DFT results

r2SCAN gives an I substitutional on Se (site 2 of 5) in Cd<sub>3</sub>Zn<sub>3</sub>Se<sub>5</sub>Te (P3m1) (1 in 15) a cell length a of 4.277 Å, a c lattice constant of 20.90 Å, an average bond length at the dopant site (4 nearest neighbors) of 2.978 Å and a ΔV<sub>atom</sub>/V<sub>atom</sub> of 3.235 %.